crystal & functional & remark & bond dissociation energy at 0 K [eV] \\
\hline
unimolecular gas-phase decomposition of SnH(OH)2 to SnH(OH) + OH & ωB97M-V//ωB97X-D3(BJ) & not checked against measurements & 2.36 \\